Simulation summary

When ScV5 (space group Cmmm) (on the lattice of ScMo5) is calculated with GGA-PBEsol, the mean density of states in a window of roughly ±0.2 eV centred on EF is 1.603 states/eV per atom.

When rhombohedral Au3 Bi2 Cs1 Na2 (space group R-3m) is calculated with LAK (remark: doubtful: it relaxed to a cell whose proportions differ from the given one's by over 8%), the calculated Eg^dir is 0.940 eV.

We ran optB88-vdW on orthorhombic Nb1 Pt2 (space group Immm) (under uniaxial strain of +3% in the [010] direction) and found that its calculated band gap is 0.00 eV.

When hexagonal Ba1 Pt1 Zn1 (space group P-6m2) is calculated with GGA-PBEsol, the atomic volume is 25.1 Å^3/atom.